Relaxed structures from a DFT study of Co substituting for Ru at the Σ7 (321)[-111] symmetric tilt grain boundary in CsCl-type RuAl

They can include metastable forms and reference structures, such as a clean host or a free molecule. Learned potentials proposed many of the starting structures, and made any amorphous part.

A periodic cell (Al90CoRu89, net moment 1.9 μB), relaxed in r2SCAN with the first 24 atoms held:
180
Lattice="8.6113 -6.4441 0 6.889 6.4441 0 0 0 24.3946" pbc="T T T"
Ru 3.424 -1.049 1.202
Ru 8.591 -1.049 1.202
Ru 13.757 -1.049 1.202
Al 6.037 -1.088 1.291
Al 11.203 -1.088 1.291
Al 7.759 5.356 1.291
Al 5.936 -0.895 22.916
Al 11.103 -0.895 22.916
Al 7.659 5.549 22.916
Ru 3.324 -0.909 22.984
Ru 8.491 -0.909 22.984
Ru 13.658 -0.909 22.984
Al 4.276 -3.051 24.081
Al 9.443 -3.051 24.081
Al 5.999 3.393 24.081
Ru 6.864 -3.088 24.207
Ru 12.03 -3.088 24.207
Ru 8.586 3.356 24.207
Al 7.646 -5.486 24.324
Al 4.201 0.958 24.324
Al 9.368 0.958 24.324
Ru 1.652 1.001 24.379
Ru 6.818 1.001 24.379
Ru 11.985 1.001 24.379
Ru 8.755 -5.125 2.078
Ru 5.311 1.32 2.077
Ru 10.477 1.319 2.077
Al 2.761 1.316 2.186
Al 7.927 1.314 2.185
Al 13.093 1.313 2.186
Ru 5.091 -2.874 2.713
Ru 10.26 -2.873 2.717
Ru 6.815 3.57 2.715
Al 7.682 -2.842 2.768
Al 4.237 3.603 2.77
Al 9.403 3.602 2.768
Ru 1.734 -0.536 3.625
Al 4.328 -0.536 3.638
Ru 6.9 -0.536 3.625
Al 9.496 -0.537 3.639
Ru 12.067 -0.537 3.627
Al 14.662 -0.537 3.638
Ru 6.954 -4.653 4.467
Al 9.544 -4.664 4.494
Ru 3.509 1.793 4.47
Al 6.099 1.781 4.493
Ru 8.675 1.792 4.466
Al 11.265 1.78 4.491
Ru 3.445 -2.37 5.185
Al 6.012 -2.377 5.168
Ru 8.613 -2.371 5.187
Al 11.182 -2.376 5.179
Ru 5.169 4.074 5.19
Al 7.735 4.066 5.17
Al 2.61 -0.065 6.019
Ru 5.195 -0.063 6.019
Al 7.778 -0.064 6.019
Ru 10.362 -0.064 6.022
Al 12.944 -0.066 6.021
Ru 6.917 6.377 6.022
Al 7.816 -4.199 6.868
Ru 10.389 -4.201 6.862
Ru 6.941 2.244 6.862
Al 9.538 2.249 6.869
Ru 12.109 2.246 6.856
Al 4.373 2.251 6.875
Al 4.306 -1.902 7.564
Ru 6.898 -1.915 7.58
Al 9.478 -1.903 7.569
Ru 12.073 -1.911 7.597
Al 6.032 4.541 7.58
Ru 8.617 4.53 7.583
Al 0.88 0.384 8.406
Ru 3.478 0.403 8.41
Al 6.05 0.387 8.406
Ru 8.643 0.404 8.411
Al 11.22 0.389 8.407
Ru 13.808 0.399 8.411
Al 6.154 -3.712 9.256
Ru 8.725 -3.717 9.288
Al 11.324 -3.706 9.261
Ru 5.28 2.731 9.316
Al 7.875 2.737 9.26
Ru 10.445 2.732 9.292
Al 2.507 -1.455 9.904
Al 7.682 -1.458 9.904
Ru 5.117 -1.477 9.98
Ru 10.295 -1.472 9.985
Al 12.867 -1.46 9.954
Ru 6.825 4.977 10.02
Al 7.822 -5.511 10.721
Al 4.375 0.937 10.728
Al 9.547 0.943 10.724
Ru 12.164 0.94 10.788
Ru 1.815 0.965 10.793
Ru 6.981 0.969 10.805
Al 9.493 -3.352 11.974
Ru 6.91 -3.346 12.049
Al 6.033 3.142 12.002
Al 11.214 3.066 11.984
Al 6.118 -0.94 12.122
Al 11.293 -0.931 12.117
Ru 3.469 3.131 12.071
Ru 8.614 3.123 12.059
Al 7.84 5.53 12.116
Ru 3.505 -0.961 12.154
Ru 8.665 -0.951 12.156
Co 13.846 -0.894 12.16
Ru 1.752 1.048 13.405
Ru 6.924 1.047 13.4
Ru 12.11 1.024 13.403
Al 7.766 -5.397 13.501
Al 4.314 1.054 13.493
Al 9.493 1.066 13.489
Ru 6.729 5.071 14.193
Ru 5.037 -1.353 14.265
Ru 10.217 -1.351 14.252
Al 12.775 -1.343 14.322
Al 2.416 -1.332 14.352
Al 7.593 -1.335 14.362
Ru 8.686 -3.588 14.911
Ru 5.241 2.853 14.895
Ru 10.409 2.863 14.905
Al 6.104 -3.613 14.96
Al 11.273 -3.608 14.956
Al 7.829 2.83 14.956
Al 0.823 0.512 15.812
Ru 3.424 0.525 15.813
Al 6 0.521 15.823
Ru 8.598 0.526 15.811
Al 11.171 0.525 15.814
Ru 13.757 0.524 15.81
Ru 12.001 -1.789 16.636
Ru 8.543 4.653 16.64
Al 4.236 -1.779 16.677
Ru 6.829 -1.791 16.651
Al 9.409 -1.781 16.669
Al 5.961 4.667 16.658
Al 7.758 -4.069 17.354
Ru 10.325 -4.076 17.365
Al 4.313 2.379 17.352
Ru 6.879 2.373 17.366
Al 9.48 2.38 17.353
Ru 12.047 2.373 17.373
Ru 8.579 -6.374 18.201
Al 2.55 0.071 18.203
Ru 5.134 0.073 18.206
Al 7.72 0.075 18.203
Ru 10.303 0.073 18.201
Al 12.886 0.072 18.201
Ru 3.384 -2.233 19.042
Al 5.955 -2.236 19.046
Ru 8.553 -2.233 19.041
Al 11.125 -2.237 19.036
Ru 5.109 4.212 19.038
Al 7.678 4.207 19.042
Ru 6.875 -4.513 19.766
Al 9.463 -4.525 19.756
Ru 3.429 1.932 19.765
Al 6.018 1.921 19.757
Ru 8.595 1.931 19.767
Al 11.184 1.919 19.758
Ru 1.677 -0.384 20.59
Al 4.268 -0.367 20.592
Ru 6.843 -0.383 20.59
Al 9.436 -0.366 20.589
Ru 12.01 -0.385 20.588
Al 14.602 -0.367 20.591
Al 7.626 -2.707 21.447
Al 4.182 3.738 21.445
Al 9.348 3.737 21.447
Ru 5.055 -2.695 21.468
Ru 10.223 -2.694 21.465
Ru 6.778 3.749 21.467
Al 2.625 1.488 22.092
Al 7.792 1.487 22.093
Al 12.959 1.486 22.092
Ru 8.635 -4.945 22.174
Ru 5.19 1.499 22.174
Ru 10.357 1.498 22.174

A periodic cell (Al90CoRu89, net moment 1.6 μB), relaxed in r2SCAN with the first 24 atoms held:
180
Lattice="8.6113 -6.4441 0 6.889 6.4441 0 0 0 24.3946" pbc="T T T"
Ru 3.424 -1.049 1.202
Ru 8.591 -1.049 1.202
Ru 13.757 -1.049 1.202
Al 6.037 -1.088 1.291
Al 11.203 -1.088 1.291
Al 7.759 5.356 1.291
Al 5.936 -0.895 22.916
Al 11.103 -0.895 22.916
Al 7.659 5.549 22.916
Ru 3.324 -0.909 22.984
Ru 8.491 -0.909 22.984
Ru 13.658 -0.909 22.984
Al 4.276 -3.051 24.081
Al 9.443 -3.051 24.081
Al 5.999 3.393 24.081
Ru 6.864 -3.088 24.207
Ru 12.03 -3.088 24.207
Ru 8.586 3.356 24.207
Al 7.646 -5.486 24.324
Al 4.201 0.958 24.324
Al 9.368 0.958 24.324
Ru 1.652 1.001 24.379
Ru 6.818 1.001 24.379
Ru 11.985 1.001 24.379
Ru 8.757 -5.143 2.078
Ru 5.313 1.299 2.079
Ru 10.481 1.302 2.079
Al 2.761 1.295 2.187
Al 7.929 1.294 2.189
Al 13.096 1.297 2.188
Ru 5.104 -2.892 2.709
Ru 10.27 -2.892 2.706
Ru 6.826 3.55 2.703
Al 7.691 -2.859 2.761
Al 4.246 3.584 2.758
Al 9.413 3.584 2.761
Ru 1.742 -0.562 3.624
Al 4.337 -0.565 3.637
Ru 6.909 -0.563 3.628
Al 9.503 -0.564 3.636
Ru 12.075 -0.561 3.624
Al 14.67 -0.564 3.633
Ru 6.965 -4.68 4.464
Al 9.555 -4.692 4.486
Ru 3.521 1.762 4.461
Al 6.111 1.75 4.488
Ru 8.688 1.762 4.465
Al 11.279 1.752 4.491
Ru 3.46 -2.405 5.184
Al 6.028 -2.41 5.175
Ru 8.626 -2.403 5.185
Al 11.192 -2.411 5.162
Ru 5.182 4.041 5.178
Al 7.747 4.033 5.163
Al 2.624 -0.103 6.012
Ru 5.209 -0.104 6.019
Al 7.79 -0.107 6.019
Ru 10.374 -0.103 6.019
Al 12.957 -0.101 6.011
Ru 6.929 6.343 6.013
Al 7.831 -4.234 6.86
Ru 10.402 -4.241 6.851
Al 4.387 2.205 6.855
Ru 6.96 2.201 6.853
Al 9.555 2.204 6.863
Ru 12.126 2.202 6.86
Al 4.329 -1.952 7.573
Ru 6.92 -1.961 7.599
Ru 12.085 -1.959 7.568
Al 9.496 -1.949 7.577
Al 6.05 4.497 7.565
Ru 8.638 4.483 7.575
Al 0.905 0.338 8.394
Al 6.078 0.338 8.405
Al 11.239 0.336 8.407
Ru 3.5 0.352 8.396
Ru 8.665 0.35 8.405
Ru 13.83 0.356 8.396
Al 11.334 -3.764 9.244
Al 6.158 -3.769 9.274
Ru 8.729 -3.778 9.282
Ru 5.291 2.668 9.267
Al 7.886 2.681 9.257
Ru 10.45 2.665 9.284
Al 2.55 -1.512 9.9
Al 7.746 -1.513 9.949
Al 12.886 -1.516 9.896
Ru 5.161 -1.522 9.986
Ru 10.338 -1.535 9.988
Ru 6.876 4.923 9.976
Al 7.841 -5.582 10.72
Al 9.577 0.847 10.73
Al 4.413 0.87 10.713
Ru 1.846 0.892 10.776
Ru 7.03 0.881 10.788
Ru 12.178 0.865 10.8
Al 9.503 -3.39 11.883
Al 6.08 3.041 11.859
Al 11.231 3.035 11.862
Ru 6.905 -3.383 12.029
Ru 3.497 3.057 11.959
Ru 8.648 3.099 12.003
Al 6.135 -0.97 12.136
Al 7.826 5.485 12.126
Ru 3.506 -1.013 12.183
Al 11.239 -1 12.184
Ru 13.799 -1.031 12.19
Ru 8.703 -1.011 12.276
Ru 12.054 1.025 13.412
Ru 1.752 1.057 13.379
Ru 6.896 1.058 13.409
Al 7.744 -5.367 13.486
Al 4.298 1.085 13.483
Al 9.458 1.101 13.468
Ru 5.003 -1.297 14.277
Ru 6.748 5.159 14.282
Al 2.395 -1.289 14.384
Al 7.542 -1.286 14.39
Al 12.74 -1.269 14.4
Co 10.174 -1.238 14.379
Ru 8.689 -3.484 14.823
Al 6.082 -3.58 14.949
Al 11.248 -3.583 14.944
Ru 5.209 2.913 14.879
Ru 10.39 2.894 14.894
Al 7.801 2.868 14.956
Al 0.831 0.592 15.816
Ru 3.42 0.567 15.817
Al 5.986 0.574 15.83
Ru 8.601 0.55 15.792
Ru 13.764 0.58 15.818
Al 11.182 0.616 15.859
Ru 11.944 -1.745 16.626
Ru 6.808 -1.756 16.655
Al 9.369 -1.758 16.695
Al 4.215 -1.749 16.685
Al 5.933 4.695 16.677
Ru 8.529 4.688 16.656
Al 7.759 -4.023 17.347
Al 4.301 2.423 17.347
Ru 10.316 -4.034 17.365
Ru 6.867 2.407 17.371
Al 9.47 2.41 17.352
Ru 12.047 2.42 17.388
Ru 8.566 -6.341 18.2
Al 2.538 0.103 18.206
Ru 5.12 0.105 18.207
Al 7.708 0.103 18.203
Ru 10.285 0.1 18.204
Al 12.872 0.101 18.205
Ru 3.372 -2.208 19.049
Al 11.112 -2.208 19.046
Ru 5.096 4.234 19.039
Al 7.664 4.234 19.047
Al 5.946 -2.201 19.056
Ru 8.539 -2.209 19.055
Ru 6.864 -4.49 19.767
Al 9.453 -4.506 19.756
Al 6.006 1.943 19.758
Al 11.172 1.938 19.761
Ru 3.417 1.954 19.766
Ru 8.584 1.955 19.768
Ru 1.67 -0.365 20.593
Ru 6.838 -0.362 20.595
Ru 12.005 -0.365 20.594
Al 4.262 -0.345 20.593
Al 9.431 -0.344 20.593
Al 14.595 -0.348 20.588
Al 4.173 3.75 21.443
Al 9.338 3.748 21.449
Ru 5.046 -2.682 21.468
Al 7.616 -2.697 21.452
Ru 10.213 -2.683 21.466
Ru 6.768 3.762 21.465
Al 2.624 1.5 22.095
Al 7.79 1.501 22.097
Al 12.957 1.498 22.095
Ru 8.633 -4.937 22.176
Ru 5.187 1.509 22.176
Ru 10.353 1.511 22.178

A periodic cell (Al90CoRu89, net moment 1.6 μB), relaxed in r2SCAN with the first 24 atoms held:
180
Lattice="8.6113 -6.4441 0 6.889 6.4441 0 0 0 24.3946" pbc="T T T"
Ru 3.424 -1.049 1.202
Ru 8.591 -1.049 1.202
Ru 13.757 -1.049 1.202
Al 6.037 -1.088 1.291
Al 11.203 -1.088 1.291
Al 7.759 5.356 1.291
Al 5.936 -0.895 22.916
Al 11.103 -0.895 22.916
Al 7.659 5.549 22.916
Ru 3.324 -0.909 22.984
Ru 8.491 -0.909 22.984
Ru 13.658 -0.909 22.984
Al 4.276 -3.051 24.081
Al 9.443 -3.051 24.081
Al 5.999 3.393 24.081
Ru 6.864 -3.088 24.207
Ru 12.03 -3.088 24.207
Ru 8.586 3.356 24.207
Al 7.646 -5.486 24.324
Al 4.201 0.958 24.324
Al 9.368 0.958 24.324
Ru 1.652 1.001 24.379
Ru 6.818 1.001 24.379
Ru 11.985 1.001 24.379
Ru 8.756 -5.135 2.079
Ru 5.312 1.31 2.076
Ru 10.479 1.31 2.078
Al 2.761 1.304 2.188
Al 7.928 1.304 2.186
Al 13.095 1.305 2.187
Ru 5.097 -2.884 2.709
Ru 10.264 -2.884 2.707
Ru 6.819 3.56 2.709
Al 7.685 -2.85 2.765
Al 4.24 3.593 2.762
Al 9.408 3.594 2.764
Al 9.498 -0.552 3.636
Al 14.665 -0.551 3.635
Ru 1.738 -0.548 3.628
Al 4.333 -0.549 3.638
Ru 6.903 -0.549 3.625
Ru 12.07 -0.549 3.626
Ru 6.959 -4.666 4.466
Al 9.551 -4.676 4.492
Ru 3.514 1.778 4.466
Al 6.103 1.764 4.489
Ru 8.682 1.777 4.463
Al 11.271 1.767 4.491
Ru 3.45 -2.385 5.184
Al 6.018 -2.393 5.169
Ru 8.618 -2.387 5.186
Al 11.182 -2.396 5.167
Al 7.739 4.049 5.166
Ru 5.17 4.056 5.181
Al 2.62 -0.08 6.024
Ru 5.2 -0.083 6.021
Al 7.782 -0.084 6.015
Ru 10.367 -0.084 6.016
Al 12.951 -0.081 6.019
Ru 6.923 6.363 6.012
Al 7.827 -4.219 6.869
Ru 10.395 -4.221 6.865
Al 4.377 2.221 6.87
Ru 6.947 2.223 6.854
Al 9.545 2.229 6.863
Ru 12.115 2.226 6.857
Al 4.316 -1.917 7.568
Ru 6.913 -1.937 7.58
Al 9.487 -1.929 7.573
Ru 12.073 -1.937 7.577
Al 6.037 4.522 7.555
Ru 8.625 4.511 7.579
Al 0.888 0.364 8.4
Ru 3.46 0.388 8.446
Al 6.054 0.368 8.404
Ru 8.655 0.377 8.402
Al 11.23 0.357 8.4
Ru 13.825 0.38 8.412
Al 7.882 2.703 9.248
Ru 8.744 -3.764 9.314
Al 6.168 -3.731 9.254
Al 11.324 -3.729 9.27
Ru 5.28 2.716 9.282
Ru 10.46 2.692 9.281
Al 2.53 -1.517 9.897
Al 7.7 -1.488 9.906
Al 12.859 -1.471 9.906
Ru 5.141 -1.5 9.973
Ru 10.304 -1.502 9.99
Ru 6.862 4.948 9.97
Al 7.828 -5.537 10.73
Al 4.42 0.939 10.716
Al 9.557 0.908 10.724
Co 1.877 0.912 10.766
Ru 7.01 0.929 10.791
Ru 12.152 0.953 10.799
Al 9.505 -3.389 11.904
Al 6.055 3.078 11.927
Ru 6.911 -3.335 12.024
Ru 3.462 3.091 11.978
Ru 8.624 3.109 12.035
Al 11.214 3.131 11.98
Ru 3.46 -0.891 12.106
Al 6.094 -0.936 12.123
Al 11.287 -0.944 12.128
Al 7.834 5.53 12.099
Ru 8.664 -0.981 12.178
Ru 13.836 -0.968 12.17
Ru 1.739 1.067 13.352
Ru 6.913 1.051 13.401
Ru 12.082 1.055 13.401
Al 7.757 -5.353 13.489
Al 4.304 1.066 13.491
Al 9.47 1.083 13.487
Ru 5.025 -1.352 14.261
Al 2.427 -1.314 14.329
Ru 10.187 -1.316 14.272
Ru 6.753 5.115 14.252
Al 7.563 -1.308 14.375
Al 12.745 -1.311 14.374
Al 11.251 -3.597 14.949
Ru 8.669 -3.546 14.908
Ru 5.231 2.874 14.899
Ru 10.402 2.871 14.909
Al 6.096 -3.598 14.963
Al 7.818 2.852 14.951
Ru 3.414 0.547 15.804
Al 5.986 0.534 15.82
Ru 8.588 0.547 15.817
Al 11.165 0.544 15.829
Ru 13.763 0.545 15.814
Al 0.834 0.555 15.793
Ru 8.546 4.674 16.634
Al 4.228 -1.76 16.674
Ru 6.817 -1.776 16.661
Al 9.395 -1.763 16.685
Ru 11.986 -1.778 16.652
Al 5.955 4.676 16.669
Ru 10.322 -4.059 17.37
Al 7.757 -4.05 17.356
Al 4.309 2.392 17.351
Ru 6.875 2.384 17.366
Al 9.474 2.398 17.357
Ru 12.043 2.389 17.373
Ru 8.578 -6.358 18.196
Al 2.547 0.084 18.199
Ru 5.128 0.087 18.206
Al 7.714 0.087 18.207
Ru 10.297 0.087 18.209
Al 12.883 0.085 18.204
Ru 3.381 -2.221 19.043
Ru 8.548 -2.222 19.049
Al 11.119 -2.225 19.047
Ru 5.104 4.222 19.04
Al 7.676 4.219 19.036
Al 5.95 -2.224 19.052
Ru 6.87 -4.503 19.767
Al 9.458 -4.518 19.758
Ru 3.425 1.941 19.765
Al 6.015 1.93 19.758
Ru 8.591 1.943 19.767
Al 11.18 1.93 19.761
Ru 1.674 -0.377 20.588
Al 4.266 -0.358 20.593
Ru 6.841 -0.375 20.593
Al 9.433 -0.357 20.594
Ru 12.008 -0.375 20.591
Al 14.601 -0.357 20.587
Al 4.179 3.742 21.446
Al 9.345 3.743 21.447
Ru 5.053 -2.69 21.469
Al 7.622 -2.703 21.45
Ru 10.22 -2.69 21.468
Ru 6.775 3.757 21.464
Al 2.625 1.491 22.093
Al 7.791 1.494 22.095
Al 12.959 1.491 22.094
Ru 8.634 -4.942 22.175
Ru 5.19 1.504 22.176
Ru 10.356 1.503 22.176

A periodic cell (Al90CoRu89, net moment 1.7 μB), relaxed in r2SCAN with the first 24 atoms held:
180
Lattice="8.6113 -6.4441 0 6.889 6.4441 0 0 0 24.3946" pbc="T T T"
Ru 3.424 -1.049 1.202
Ru 8.591 -1.049 1.202
Ru 13.757 -1.049 1.202
Al 6.037 -1.088 1.291
Al 11.203 -1.088 1.291
Al 7.759 5.356 1.291
Al 5.936 -0.895 22.916
Al 11.103 -0.895 22.916
Al 7.659 5.549 22.916
Ru 3.324 -0.909 22.984
Ru 8.491 -0.909 22.984
Ru 13.658 -0.909 22.984
Al 4.276 -3.051 24.081
Al 9.443 -3.051 24.081
Al 5.999 3.393 24.081
Ru 6.864 -3.088 24.207
Ru 12.03 -3.088 24.207
Ru 8.586 3.356 24.207
Al 7.646 -5.486 24.324
Al 4.201 0.958 24.324
Al 9.368 0.958 24.324
Ru 1.652 1.001 24.379
Ru 6.818 1.001 24.379
Ru 11.985 1.001 24.379
Ru 8.753 -5.11 2.075
Ru 5.308 1.335 2.075
Ru 10.473 1.336 2.071
Al 2.758 1.331 2.183
Al 7.924 1.333 2.181
Al 13.091 1.328 2.184
Ru 5.08 -2.858 2.715
Ru 10.246 -2.858 2.719
Ru 6.799 3.587 2.721
Al 7.668 -2.829 2.765
Al 4.225 3.618 2.777
Al 9.39 3.616 2.768
Ru 1.723 -0.516 3.622
Al 4.318 -0.513 3.637
Ru 6.892 -0.512 3.622
Al 9.487 -0.511 3.639
Ru 12.057 -0.515 3.623
Al 14.65 -0.515 3.643
Ru 6.94 -4.627 4.47
Al 9.531 -4.643 4.496
Ru 3.492 1.817 4.469
Al 6.083 1.807 4.495
Ru 8.659 1.819 4.467
Al 11.249 1.8 4.489
Ru 3.425 -2.347 5.18
Al 5.995 -2.343 5.157
Ru 8.593 -2.346 5.175
Al 11.164 -2.348 5.174
Ru 5.15 4.098 5.194
Al 7.715 4.094 5.172
Al 2.593 -0.033 6.016
Ru 5.178 -0.031 6.016
Al 7.766 -0.03 6.027
Ru 10.343 -0.034 6.023
Al 12.926 -0.035 6.023
Ru 6.9 6.412 6.025
Ru 12.101 2.291 6.843
Al 7.813 -4.158 6.885
Ru 10.373 -4.164 6.865
Al 4.355 2.291 6.879
Ru 6.926 2.275 6.863
Al 9.52 2.274 6.878
Al 4.283 -1.866 7.546
Al 9.436 -1.877 7.536
Ru 6.875 -1.881 7.572
Ru 12.01 -1.866 7.617
Al 5.999 4.573 7.562
Ru 8.599 4.568 7.577
Al 0.87 0.445 8.412
Ru 3.46 0.437 8.41
Al 6.028 0.426 8.394
Ru 13.805 0.446 8.417
Al 11.223 0.476 8.374
Ru 8.651 0.414 8.457
Al 7.861 2.776 9.249
Al 6.141 -3.679 9.253
Al 11.316 -3.692 9.261
Ru 5.261 2.782 9.319
Ru 10.441 2.783 9.297
Ru 8.744 -3.605 9.36
Al 2.455 -1.405 9.897
Al 7.578 -1.421 9.88
Co 10.199 -1.373 9.897
Al 12.802 -1.408 9.89
Ru 5.055 -1.436 9.972
Ru 6.804 5.018 9.973
Al 7.797 -5.449 10.729
Al 4.342 0.985 10.728
Ru 1.787 1.019 10.822
Ru 6.936 1.013 10.785
Ru 12.107 0.982 10.788
Al 9.51 1.059 10.761
Ru 8.7 -0.953 11.999
Ru 6.881 -3.348 12.093
Ru 13.793 -0.952 12.111
Ru 3.49 -0.948 12.122
Al 6.119 -0.929 12.1
Al 11.238 -0.944 12.071
Ru 3.45 3.097 12.121
Al 6.041 3.092 12.146
Ru 8.613 3.132 12.113
Al 11.203 3.085 12.142
Al 7.81 5.53 12.118
Al 9.469 -3.356 12.224
Ru 1.796 0.997 13.434
Ru 6.973 0.996 13.406
Ru 12.118 0.992 13.41
Al 7.791 -5.445 13.502
Al 4.362 1.014 13.5
Al 9.52 0.972 13.494
Ru 5.089 -1.399 14.247
Ru 10.265 -1.421 14.249
Al 2.467 -1.389 14.347
Al 7.674 -1.383 14.291
Al 12.801 -1.383 14.344
Ru 6.798 5.04 14.262
Al 6.119 -3.647 14.95
Ru 8.692 -3.642 14.925
Ru 5.259 2.812 14.927
Ru 10.418 2.803 14.91
Al 11.292 -3.65 14.976
Al 7.848 2.793 14.959
Al 0.855 0.475 15.828
Ru 3.455 0.484 15.819
Al 6.03 0.479 15.812
Ru 8.616 0.484 15.813
Al 11.187 0.472 15.815
Ru 13.779 0.489 15.821
Ru 6.863 -1.822 16.622
Ru 8.58 4.618 16.65
Al 4.271 -1.818 16.66
Al 9.438 -1.814 16.66
Ru 12.027 -1.824 16.653
Al 5.99 4.634 16.674
Al 7.772 -4.094 17.364
Ru 10.342 -4.105 17.374
Al 4.331 2.345 17.364
Ru 6.899 2.339 17.369
Al 9.499 2.344 17.357
Ru 12.065 2.338 17.365
Ru 8.597 -6.398 18.21
Al 2.571 0.044 18.206
Ru 5.154 0.043 18.202
Al 7.736 0.042 18.201
Ru 10.319 0.044 18.205
Al 12.903 0.045 18.208
Ru 3.405 -2.257 19.039
Al 5.978 -2.26 19.03
Ru 8.571 -2.254 19.039
Al 11.141 -2.26 19.045
Ru 5.126 4.188 19.046
Al 7.696 4.184 19.045
Ru 6.887 -4.532 19.768
Al 9.476 -4.543 19.762
Ru 3.444 1.91 19.77
Al 6.032 1.899 19.759
Ru 8.61 1.91 19.766
Al 11.199 1.901 19.758
Ru 1.687 -0.401 20.59
Al 4.279 -0.385 20.591
Ru 6.854 -0.402 20.587
Al 9.445 -0.385 20.593
Ru 12.02 -0.4 20.591
Al 14.612 -0.384 20.595
Al 7.637 -2.716 21.447
Al 9.359 3.727 21.447
Ru 5.067 -2.706 21.467
Ru 10.234 -2.706 21.471
Al 4.191 3.727 21.451
Ru 6.79 3.737 21.471
Al 2.63 1.477 22.092
Al 7.798 1.475 22.09
Al 12.964 1.478 22.092
Ru 8.639 -4.954 22.174
Ru 5.196 1.489 22.173
Ru 10.363 1.49 22.173
